MnSrO₃ (Pnma, No. 62) | r²SCAN+rVV10 | density 5.15 g/cm³ | energy above competing phases 40 meV/atom | cohesive energy 5.46 eV/atom
KYbP₂O₇·2H₂O (P2₁/c, No. 14) | r2SCAN | density 3.51 g/cm³ | energy above competing phases 17 meV/atom | cohesive energy 4.80 eV/atom
Sc₆Li₂Sb₃Te₆ (C2/m, No. 12) | r2SCAN | density 5.10 g/cm³ | energy above competing phases 30 meV/atom | cohesive energy 4.12 eV/atom | states at Fermi level 0.14 per eV per atom
rocksaline MoMgN₂ | r2SCAN | density 6.27 g/cm³ | energy above competing phases 89 meV/atom | cohesive energy 5.21 eV/atom
NiHg2 (I4/mmm) | r2SCAN | density 14.34 g/cm³ | cohesive energy 1.61 eV/atom | states at Fermi level 0.507 per eV per atom
Zn₁₂Mg₃GeF₃₂ (C2, No. 5) | r²SCAN+rVV10 | density 4.72 g/cm³ | energy above competing phases 26 meV/atom
Zr₁₁Lu₁₂PO₄₁N (P1, No. 1) | r2SCAN | density 6.78 g/cm³ | energy above competing phases 100 meV/atom | cohesive energy 7.24 eV/atom
Bi₂Ca₅SrBaSiO₆ (Cm, No. 8) | r2SCAN | density 4.96 g/cm³ | energy above competing phases 26 meV/atom | cohesive energy 5.14 eV/atom
Zn₂LiF₅ (Cmcm, No. 63) | r2SCAN | density 3.99 g/cm³ | energy above competing phases 39 meV/atom | cohesive energy 3.81 eV/atom
AuRh₄Sb₁₂ (Im3̄, No. 204) | r2SCAN | density 8.47 g/cm³ | energy above competing phases 84 meV/atom | cohesive energy 3.59 eV/atom | states at Fermi level 0.45 per eV per atom
AlLiC (F4̄3m, No. 216) | r2SCAN | density 2.61 g/cm³ | energy above competing phases 30 meV/atom | cohesive energy 4.47 eV/atom
Ba₃Hf₃O₁₂B₂ (P6̄2m, No. 189) | r2SCAN | density 6.77 g/cm³ | energy above competing phases 19 meV/atom | cohesive energy 7.00 eV/atom